Computed values

α-cristobalite SiO2(101) with 4.9 single silanols per nm², F atom (bonded to Si of the surface) of reacted ClF3 (split into ClF2HO (with OH from the slab, with no bond to the surface) and F (on Si)), coverage 0.61 per nm² | PBEsol ΔSCF on r2SCAN+rVV10 geometries (remark: not checked against measurements; other products may be lower) | shift in fluorine 1s binding energy from the average for nonequivalent fluorine atoms bonded to chlorine in ClF₃ vapor -0.75 eV
hydroxylated α-Al2O3(0001), with 15.3 bridging OH per nm², F atom (in F5Mo; bonded to Mo; accepting an H bond from O; one of 4 alike) of the adsorbed product of the step O-H* + MoF6 → O-MoF5* + HF, coverage 0.73 per nm² | r2SCAN ΔSCF on r2SCAN+rVV10 geometries (remark: not checked against measurements; the product may have lower forms; less sure, as electrons probably drifted into a level that the hole pulls down) | F 1s XPS chemical shift referenced to the F atom bonded to Mo in the free MoF₆ molecule -3.27 eV | F 1s final-state shift (screening part only) vs. Mo-bonded F in MoF₆(g) -1.02 eV
amorphous HfO₂ surface with OH at an areal density of 6.7 nm⁻², F atom (bonded to 2 Hf of the surface) of reacted F2 (split into 2 × F (on Hf)), adsorbed at a surface density of 0.84 × 10¹⁴ per cm² | HSE06 ΔSCF on r2SCAN+rVV10 geometries (remark: not checked against measurements; one small patch, and a learned potential made the glass; other products may be lower) | F 1s core-level shift with respect to F bound to another F in gaseous F₂ -7.41 eV
Ru(0001)-(2×2) with 0.25 ML of O in hcp sites, F atom (in C4F5; bonded to C, and to Ru of the surface) of reacted hexafluorobutadiene (split into F (on Ru) and C4F5 (on O and Ru)), adsorbed at a surface density of 0.99 × 10¹⁴ per cm² | PBEsol ΔSCF on r2SCAN+rVV10 geometries (remark: not checked against measurements; other products may be lower) | ΔEB(F 1s) vs. C₄F₆(g) (F bound to C, 1.31 Å from its heavy neighbor) after adding the work function Φ of the adsorbate-free surface -4.00 eV
Mo(110), with half a layer of O in threefold hollows (2×1), F atom (bonded to 2 Mo of the surface; F-surface Mo 2.08 to 2.20 Å) of reacted NF3 (split into N (on Mo) and 3 × F (on Mo)), coverage 0.89 per nm² | r2SCAN ΔSCF on r2SCAN+rVV10 geometries (remark: not checked against measurements; other products may be lower) | ΔBE(F 1s) vs. F bonded to N in NF₃(g) (adsorbate-free surface work function Φ added) -6.25 eV | initial-state contribution to the fluorine 1s chemical shift from fluorine bonded to nitrogen in NF₃ vapour, corrected by adding the adsorbate-free substrate's work function -2.61 eV | electronic relaxation part of the work-function-corrected fluorine 1s XPS shift vs. F attached to N in NF₃ vapour (Φ of the adsorbate-free surface added) -3.64 eV
clean amorphous InGaZnO₄, F atom (bonded to C; F-C 1.35 Å; one of 5 alike) of intact adsorbed hexafluorobutadiene, adsorbed at a surface density of 0.86 × 10¹⁴ per cm² | HSE06 ΔSCF on r2SCAN+rVV10 geometries (remark: not checked against measurements; one small patch, and a learned potential made the glass; a bond of the surface opens) | ΔBE(F 1s) vs. F bonded to C at 1.31 Å in C₄F₆(g) -2.30 eV
clean (100) surface of silicon with p(2×2) ordering of buckled dimers, F atom (bonded to Si of the surface; one of 3 alike) of reacted SF6 (split into F3S (on Si) and 3 × F (on Si)), adsorbed at a surface density of 0.85 × 10¹⁴ per cm² | r2SCAN ΔSCF on r2SCAN+rVV10 geometries (remark: not checked against measurements; other products may be lower) | F 1s XPS chemical shift referenced to the F atom bonded to S in the free SF₆ molecule -4.38 eV | F 1s XPS shift due to initial-state effects, relative to S-bound F in SF₆ vapor -1.88 eV | F 1s final-state shift (screening part only) vs. S-bonded F in SF₆(g) -2.50 eV